Ir(CH2CHCH2)(CO)3 + N2H4 → Ir(NH2NH)(CO)3 + CH3CHCH2 protolysis transition state in the gas phase, singlet PES by ωB97X-D3(BJ) -> Ir-C distance (breaking bond) 2.33 Å, MBO of the breaking Ir–C bond 0.61, H-N distance (breaking bond) 1.35 Å, MBO of the breaking H–N bond 0.38, d(Ir–N) of the forming bond 2.07 Å, forming-bond Ir-N Mayer BO 0.60
gas-phase ion-pair formation e⁻ + LaCl2(NHMe) → LaCl(NHMe)⁺ + Cl⁻ + e⁻ by ωB97M-V//ωB97X-D3(BJ) (remark: not checked against measurements) -> thermodynamic threshold energy at 0 K 7.11 eV